Task: estimate the GGA-PBEsol result for the (110) surface plane of zinc-blende CuI (6.3 Å film).
Answer: surface energy 0.12 J/m²

Task: estimate the DFT-LDA result for a neutral B interstitial in CaPt3B in Pm (30-atom cell).
Answer: density of states within about 0.4 eV of the Fermi level 0.261 states/eV per atom

Q: What does r²SCAN give for the (001) surface plane of RuTa2Si2 in C2/m (7.9 Å film)?
A: The surface energy is 2.72 J/m².

Task: estimate the r²SCAN result for the (010) surface plane of Ti6C5O in C2/m (9.1 Å film).
Answer: mean distance to the nearest neighbour 2.061 Å, distance between the film's outermost nuclei 7.604 Å and shortest distance between two atoms 2.002 Å

Task: estimate the GGA-PBEsol result for the (010) surface plane of MnCuSrTe3 in P2_1/m (8.3 Å film).
Answer: net moment 0.67 μB per atom

Q: What does GGA-PBEsol give for PtLi2O3 in C2/m?
A: The bulk modulus is 112 GPa.

Task: estimate the GGA-PBEsol result for the (110) surface plane of B1 GaN (4.5 Å film) (remark: doubtful).
Answer: work function 4.81 eV
In the lab, GaN (P63mc) shows a work function of 4.1 eV.

Q: What does r²SCAN give for Zr4SeS3 in C2?
A: The density is 6.074 g/cm³, the mean distance to the nearest neighbour is 2.649 Å, the lattice constant a is 4.926 Å, the lattice constant b is 12.17 Å, the lattice constant c is 4.926 Å and the β of the conventional cell is 90.33 °.

Task: estimate the r²SCAN result for GaAl5AuLa in P4mm.
Answer: density of states within about 0.4 eV of the Fermi level 0.253 states/eV per atom and energy of mixing from LaAuGa6 and LaAuAl6 in the P4/mmm structure -57.54 meV/atom

Q: What does GGA-PBEsol give for the (110) surface plane of Pt3V2 in I4/mmm (3.8 Å film)?
A: The work function is 4.97 eV.

Q: What does r²SCAN give for a neutral lanthanum vacancy defect in AlPtLaSi2 in I4mm (45-atom cell)?
A: The mean outward shift of the defect site's first shell of neighbours is -0.048 Å and the largest shift of a host atom is 0.209 Å.

Task: estimate the r²SCAN result for the (110) surface plane of BiAu3Mg2 in P4/mmm (4.7 Å film).
Answer: mean distance to the nearest neighbour 2.809 Å, distance between the film's outermost nuclei 2.503 Å and shortest distance between two atoms 2.731 Å

Task: estimate the EAM (force field) result for Cu2Ta3 in Fmmm.
Answer: volume 15.8 Å³ per atom

Task: estimate the r²SCAN+D3(BJ)-ATM result for a chlorine-on-selenium substitution (site 2 of 3) in Hf4S3Se3Te2 in Cm (1 in 6).
Answer: density of states within about 0.4 eV of the Fermi level 0.256 states/eV per atom

Task: estimate the DFT-LDA result for the (001) surface of In3Te in Pnma (9.7 Å film).
Answer: work function 4.14 eV

Q: What does HLE17 give for Pb substituting for In in Mg2AgInTe4 in I-42m (1 in 5)?
A: The calculated widest gap near the Fermi level is 0.971 eV and the calculated gap between filled and empty levels is 0.167 eV.